Computed values

r2SCAN+rVV10 gives CrN₂W in P-6m2, No. 187 ((0001)-plane biaxial strain: -1.5%) a magnetic moment of 0.42 μ_B/atom.

HSE06@PBE gives wurtzite CdS in P63mc a calculated minimum direct band gap of 1.987 eV. Experimentally, CdS (P63mc) has a band gap of 2.4 eV (greenockite).